DFT results

[DFT-PBE] tetragonal Sc3InAl2N6 (space group P4mm), +1.6% biaxial (001) strain at constant perpendicular cell length: strain energy Es = 7.307 meV atom⁻¹, mean in-plane stress (negative in compression) = 6.409 GPa
[PET-MAD-S 1.6 (machine-learned potential)] monoclinic NbW2Mo (space group Pm): polycrystalline shear modulus in the Voigt-Reuss-Hill approximation = 94.64 GPa, E_Hill = 243.6 GPa, Voigt-Reuss-Hill Poisson ratio ν_VRH = 0.287, longitudinal wave speed cL in a polycrystal = 4.737 km/s, vt (polycrystal) = 2.590 km/s, θD from elastic constants = 338.6 K
[rev-vdW-DF2] hexagonal WMoTe4 (space group P-6m2): electron effective mass = 0.46 m_e
[MACE-MPA-0 (machine-learned potential)] cubic Na3LiI4 (space group P-43m): min. optical phonon freq. at Γ (imag. as negative) = 32.13 1/cm
[DFT-PBE] tetragonal Pb2ZrHfO6 (space group I4mm), in the Pb2ZrTiO6 lattice: calculated smallest direct gap = 2.829 eV
[DFT-PBEsol] orthorhombic CoSi (space group Pmmn): magnetic moment per atom = 0.19 μ_B/atom
[DFT-PBEsol] In5GaP6 (space group P-4m2), +2% uniaxial strain along [001], other dimensions held: average nearest-neighbor distance = 2.518 Å, shortest Ga–X distance (X in the first shell) = 2.424 Å, maximum distance from Ga to its first-shell neighbors = 2.424 Å
[HSE06@PBE] monoclinic Cd2TeSe (space group Cm), under uniaxial strain of -3% in the [010] direction: calculated smallest direct gap = 1.031 eV
[DFT-PBE] hexagonal CoRh (space group P-6m2): cell volume per atom = 12.8 Å³/atom
[PET-OMAD-S (machine-learned potential)] monoclinic In5AlN6 (space group Cm): cell volume per atom = 14.6 Å³/atom
[PBE+D3(BJ)] rhombohedral AuBiSSe (space group R3m): electronic density of states near the Fermi level (within about 0.2 eV) = 0.256 states/eV per atom, mean Fermi speed = 4.140 10⁵ m/s
[DFT-PBE] orthorhombic CoFe2 (space group Fmmm), (001) biaxial strain, ε = -2%: calculated bandgap = 0.00 eV
[DFT-PBE] InGaAsSb (space group Cm), +1% biaxial strain in the (010) plane: cell volume per atom = 30.2 Å³/atom
[DFT-PBEsol] tetragonal PrBi2O4I (space group P4/mmm): electronic density of states near the Fermi level (within about 0.2 eV) = 1.048 states/eV per atom, spin polarization around the Fermi energy = 97.01 %, max. atomic spin moment ms = 1.795 μ_B
[DFT-PBEsol] ZrTi3Si4 (space group Cc): electronic density of states near the Fermi level (within about 0.4 eV) = 0.410 states/eV per atom
[DFT-PBE] monoclinic CoSb2: cell volume per atom = 20.4 Å³/atom